{"formula": "VW2NbC4", "sg": "Pmm2, orthorhombic", "case": "5 GPa", "xc": "PET-OMat-S (machine-learned potential)", "volume [Å³/atom]": 10.4}
{"formula": "TiSiC2", "sg": "R3m, rhombohedral", "case": "under uniaxial strain of +2.4% in the [0001] direction", "xc": "optB88-vdW", "calculated band gap [eV]": 1.24}
{"formula": "ordered In0.5Ga0.5N", "sg": "P3m1, trigonal", "case": "+2% biaxial strain parallel to (0001)", "xc": "GFN1-xTB (tight binding)", "energy relative to the unstrained cell [meV/atom]": 5.757, "mean in-plane stress, positive in tension [GPa]": 3.022}
{"formula": "CsRbSnI6", "sg": "F-43m, cubic", "xc": "rSCAN", "calculated band gap [eV]": 0.15}
{"formula": "HTaO3", "sg": "R-3c, rhombohedral", "xc": "DFT (PBEsol)", "mean electronic relative permittivity": 6.645, "long-wavelength refractive index (mean over directions)": 2.578, "birefringence (extraordinary less ordinary index)": -0.033}
{"formula": "Lu3FeB7", "sg": "Cmcm, orthorhombic", "xc": "DFT (PBE)", "magnetic moment [μB/atom]": 0.00}
{"formula": "La2ScAlO6", "sg": "I4/m, tetragonal", "case": "+1.6% biaxial strain parallel to (001)", "xc": "DFT (PBEsol)", "volume [Å³/atom]": 12.1}
{"formula": "ordered Zr0.5Hf0.5O2", "sg": "P-4m2, tetragonal", "case": "under uniaxial strain of +3.6% in the [110] direction", "xc": "DFT (PBE)", "mean transverse strain [%]": -0.605}
{"formula": "Mg2CdSn5O8", "sg": "Pm, monoclinic", "xc": "rev-vdW-DF2", "calculated smallest direct gap [eV]": 1.089}
{"formula": "Ti3MoRuCo", "sg": "P4mm, tetragonal", "case": "+1% biaxial strain parallel to (001)", "xc": "RPBE", "magnetic moment [μB/atom]": 0.07}
{"formula": "RhAgCd2", "sg": "Fm-3m", "xc": "DFT (PBE)", "remark": "without LO-TO splitting", "highest zone-center phonon [cm-1]": 154}
{"formula": "HfNb3Si4", "sg": "Pm, monoclinic", "case": "under uniaxial strain of -1.2% in the [100] direction", "xc": "DFT (PBEsol)", "density of states within about 0.2 eV of the Fermi level [states/eV per atom]": 0.532}